crystal	case	theory	remark	result
amorphous-phase InGaZnO₄	O atom (bonded to 1 In, 1 Ga and 1 Zn at 1.83 to 2.18 Å), non-defective cell, melt-quench realization 4	LAK on r²SCAN geometries	such values missed their lab check; a learned potential made the glass	quadrupole coupling C_Q of ¹⁷O 4.88 MHz
amorphous SiO2 with 4.1 OH per nm²	surface Si atom (bonded to 3 O, and to O of the adsorbate; 1.2 Å below the adsorbate-free surface's top heavy atom) beside reacted CO2 (inserted into a surface Si-O bond), coverage 0.69 per nm²	PBEsol ΔSCF on r²SCAN+rVV10 geometries	its lab check passed, but had no case like this; one small patch, and a learned potential made the glass; the surface is metastable, as it has a lower form; other products may be lower	core-level Si 2p3/2 binding energy (from the vacuum level of the adsorbate-free surface, calibrated to one measured line) 109.01 eV; core-level Si 2p3/2 binding-energy shift (relative to the substrate's own line) 0.42 eV